Computed values

## AlMe3 adsorbed on fluorinated monoclinic HfO2(-111), with 18.3 F per nm², 0.76 intact molecules per nm²
ωB97M-V//r2SCAN+rVV10 results
remark: not checked against measurements; partly dissociated, with a bond stretched by over 18%; counts from the monomer, though the vapour can be largely dimers; the surface is metastable, as it has a lower form; at best metastable, as a reacted form is lower in r2SCAN+rVV10; a bond of the surface opens
adsorption energy (negative if bound): -0.98 eV